Computed values

Calculations on a C atom (in CHFeO2; bonded to H and 2 O) of the adsorbed product of the step O-Fe(C5H5)* + HCOOH → O-Fe(O2CH)* + CpH (earlier: FeCp2 binds at O-H and loses Cp as CpH) on α-cristobalite SiO2(101) with 4.9 single silanols per nm² (coverage 0.61 per nm²) with r²SCAN ΔSCF on r²SCAN+rVV10 geometries (remark: not checked against measurements; the product may have lower forms; less sure, as electrons probably drifted into a level that the hole pulls down) yield an EB(C 1s) − EB(C 1s of gaseous HCOOH, site bonded to H and 2 O) of -1.54 eV and a ΔEFS(C 1s) relative to C bonded to H and 2 O in gaseous HCOOH of -1.81 eV.